DFT results

Formula	Symmetry	System	Theory	Remark	V_rel (q = +1, EF = VBM) [Å³]	Charge-state +1 relaxation volume, Fermi level pinned to the conduction band edge [Å³]
MgO (magnesium oxide)	Fm3̄m	Cr replacing Mg, global-minimum configuration found for each charge state	r2SCAN	not checked against measurements	-0.8	9.0